harmonic transition-state theory on RPBE//rev-vdW-DF2 gives the reaction Rh(acac)(CO)2* → Rh(CH3C(O)CHC(CH2)O)(CO)2* + H* on Rh(100) (acac: acetylacetonate) a base-10 logarithm of the forward reaction rate constant in s⁻¹ at 200 °C of 9.8, a base-10 logarithm of the forward reaction rate constant in s⁻¹ at 300 °C of 10.5, a base-10 logarithm of the forward reaction rate constant in s⁻¹ at 400 °C of 10.9, a log10(k_rev/s⁻¹) at 300 °C, per site at unit coverages of 9.7 and a log10 of the reactive sticking coefficient at 300 °C of 0.0.